Computed values

With DFT-r2SCAN, we obtain for the (10-10) surface of Sc4PtNi2Au (R-3m) (3.9 Å film) a DOS within ~0.2 eV of E$_{F}$ of 0.837 states/eV per atom.
With DFT-PBEsol, we obtain for D019 MoCo3 (P63/mmc) a DOS within ~0.2 eV of E$_{F}$ of 0.821 states/eV per atom, a spin polarization near E$_{F}$ of -0.94 % and a largest on-site spin moment of 0.310 μ_B.
Calculations on the (010) facet of AlInSi$_{2}$Sr$_{3}$ (No. 44) (film thickness 4.8 Å) with DFT-HSE06 yield a DOS within ~0.2 eV of E$_{F}$ of 0.750 states/eV per atom.
With DFT (LDA), we obtain for InNiSb (No. 216) a DOS within ~0.2 eV of E$_{F}$ of 0.360 states/eV per atom and an average band velocity magnitude at E$_{F}$ of 7.575 10⁵ m/s.
With DFT-PBEsol, we obtain for the (101) facet of LaSc$_{5}$Zn$_{4}$ (No. 123) (film thickness 13.1 Å) a DOS within ~0.2 eV of E$_{F}$ of 1.225 states/eV per atom.
Calculations on the (001) facet of S$_{2}$Zr$_{5}$ (No. 15) (film thickness 9.6 Å) with r2SCAN+SOC yield a DOS within ~0.2 eV of E$_{F}$ of 0.873 states/eV per atom.
With DFT-HSE06, we obtain for a (110) thin film of Al$_{3}$MgRu$_{2}$ (slab thickness of about 9 Å, indexed in the ordered cell, Al atoms nearest the surface replaced with Ga) a DOS within ~0.2 eV of E$_{F}$ of 0.260 states/eV per atom.
Calculations on the (10-10) facet of GaHf$_{6}$Sb$_{2}$ (No. 189) (film thickness 13.0 Å) with DFT-PBEsol yield a DOS within ~0.2 eV of E$_{F}$ of 0.913 states/eV per atom.
Calculations on the (101) surface of NbW5Mo4 (P4/mmm) (12.4 Å film) with DFT-HSE06 yield a DOS within ~0.2 eV of E$_{F}$ of 0.576 states/eV per atom.
Calculations on the (100) facet of GeOZr$_{3}$ (No. 63) (film thickness 3.5 Å) with DFT-HSE06 yield a DOS within ~0.2 eV of E$_{F}$ of 0.370 states/eV per atom.
Calculations on the (110) facet of MgZn$_{2}$Zr (No. 225) (film thickness 11.5 Å) with DFT-PBEsol yield a DOS within ~0.2 eV of E$_{F}$ of 0.552 states/eV per atom.
With HLE17, we obtain for the (11-20) surface of NbAu2 (P6/mmm) (6.9 Å film) a DOS within ~0.2 eV of E$_{F}$ of 0.917 states/eV per atom.
With DFT (LDA), we obtain for the (001) facet of AgAu$_{2}$CuSn$_{2}$ (No. 71) (film thickness 20.3 Å) (remark: doubtful) a DOS within ~0.2 eV of E$_{F}$ of 0.425 states/eV per atom.
Calculations on an atomically thin sheet of brucite-type CoH$_{2}$O$_{2}$ (thickness of 3 layers) with r2SCAN+rVV10+SOC yield a DOS within ~0.2 eV of E$_{F}$ of 0.958 states/eV per atom, a largest on-site spin moment of 2.706 μ_B and a maximum absolute m$_{orb}$ over all atomic sites of 0.449 μ_B.
With r2SCAN+D3(BJ), we obtain for an atomically thin sheet of SeTe$_{3}$Zr$_{2}$ (No. 164) (thickness of 2 layers) a DOS within ~0.2 eV of E$_{F}$ of 0.141 states/eV per atom.
With vdW-DF2, we obtain for Mo$_{2}$Pt$_{5}$Rh$_{2}$ (No. 12) a DOS within ~0.2 eV of E$_{F}$ of 0.876 states/eV per atom.